Within GGA-PBEsol, AgAsS (Pnma) is found to have an E_f of -0.07 eV atom⁻¹.